DFT results

r2SCAN+rVV10 run on orthorhombic AlInN2(100) [wurtzite (11-20)] with a D03 Fe3Si(100) overlayer finished: minimum atom–atom distance between film and substrate = 1.95 Å, interfacial dipole shift = 0.36 eV
r2SCAN+rVV10 run on cubic GaAs(100) with a tetragonal HfSiS(001) overlayer finished: minimum atom–atom distance between film and substrate = 2.65 Å, interfacial dipole shift = -0.13 eV
r2SCAN+rVV10 run on cubic GaAs(110) with an A15 W(110) overlayer finished: minimum atom–atom distance between film and substrate = 2.49 Å, interfacial dipole shift = -0.33 eV
r2SCAN+rVV10 run on tetragonal WO3(001) with a cubic C(100) overlayer finished: minimum atom–atom distance between film and substrate = 1.27 Å
r2SCAN+rVV10 run on tetragonal SrO2(001) with a hexagonal LaCu2(0001) overlayer finished: minimum atom–atom distance between film and substrate = 2.31 Å, interfacial dipole shift = 0.29 eV
r2SCAN+rVV10 run on rhombohedral In6WO12(11-20) with a pyrite CuS2(100) overlayer finished: minimum atom–atom distance between film and substrate = 2.09 Å, interfacial dipole shift = -0.14 eV
r2SCAN+rVV10 run on Fm-3m La(100) on I4/mmm Sr3Ti2O7(001) finished: minimum atom–atom distance between film and substrate = 2.29 Å, interfacial dipole shift = 1.34 eV
r2SCAN+rVV10 run on Pnma PdGe(011) on R-3m RbDyO2(0001) finished: minimum atom–atom distance between film and substrate = 3.57 Å, interfacial dipole shift = 3.16 eV
r2SCAN+rVV10 run on P-62m Pt2Ge(10-10) on P41212 TeO2(101) finished: minimum atom–atom distance between film and substrate = 1.82 Å, interfacial dipole shift = 0.15 eV
r2SCAN+rVV10 run on orthorhombic SrCaSn(001) with a B1 NdS(100) overlayer finished: minimum atom–atom distance between film and substrate = 2.91 Å, interfacial dipole shift = -0.15 eV
r2SCAN+rVV10 run on P63/mmc PtSn(10-11) on I41/amd ZrSiO4(100) finished: minimum atom–atom distance between film and substrate = 2.12 Å, interfacial dipole shift = 0.08 eV
r2SCAN+rVV10 run on Fm-3m YSb(100) on F-43m InP(110) finished: minimum atom–atom distance between film and substrate = 2.55 Å, interfacial dipole shift = -0.57 eV
r2SCAN+rVV10 run on cubic Si(100) with a cubic BaZrO3(100) overlayer finished: minimum atom–atom distance between film and substrate = 1.70 Å, interfacial dipole shift = -1.87 eV
r2SCAN+rVV10 run on Pnma Nb2C(100) on P42/nmc ZrO2(001) finished: minimum atom–atom distance between film and substrate = 1.99 Å, interfacial dipole shift = -0.72 eV
r2SCAN+rVV10 run on cubic ZnS(110) with a cubic Nb3Pt(110) overlayer finished: minimum atom–atom distance between film and substrate = 2.40 Å, interfacial dipole shift = -0.77 eV
r2SCAN+rVV10 run on trigonal SrMg2Sb2(10-11) with a tetragonal Ti2N(111) overlayer finished: minimum atom–atom distance between film and substrate = 2.16 Å, interfacial dipole shift = 1.54 eV
r2SCAN+rVV10 run on Im-3m V(100) on P21/c Ag2SiS3(001) finished: minimum atom–atom distance between film and substrate = 2.30 Å, interfacial dipole shift = -0.73 eV
r2SCAN+rVV10 run on tetragonal CuGaS2(101) with a body-centered cubic Ta(110) overlayer finished: minimum atom–atom distance between film and substrate = 2.39 Å, interfacial dipole shift = -0.10 eV
r2SCAN+rVV10 run on cubic MgS(100) with a trigonal Ta2C(0001) overlayer finished: minimum atom–atom distance between film and substrate = 2.64 Å, interfacial dipole shift = 2.68 eV
r2SCAN+rVV10 run on cubic BaSe(100) with a tetragonal Pd4Se(001) overlayer finished: minimum atom–atom distance between film and substrate = 2.48 Å, interfacial dipole shift = 1.57 eV
r2SCAN+rVV10 run on orthorhombic SrBi2Ta2O9(110) with a hexagonal WS2(0001) overlayer finished: minimum atom–atom distance between film and substrate = 2.80 Å, interfacial dipole shift = -0.15 eV
r2SCAN+rVV10 run on Pm-3m LaPb3(110) on F-43m AlSb(110) finished: minimum atom–atom distance between film and substrate = 2.80 Å, interfacial dipole shift = -1.27 eV
r2SCAN+rVV10 run on α-GaF3(10-14) with a face-centered cubic Au(110) overlayer finished: minimum atom–atom distance between film and substrate = 2.42 Å, interfacial dipole shift = -2.76 eV
r2SCAN+rVV10 run on I4/mcm Pt3Ge(101) on R-3c AlF3(0001) finished: minimum atom–atom distance between film and substrate = 1.97 Å, interfacial dipole shift = -2.51 eV